Computed values

B-Nb2O5 in #15, chromium substituting for niobium; HSE06 (remark: a charge may not be stable; this method missed its lab check on levels); classical electron capture barrier for charge state -1: 0.10 eV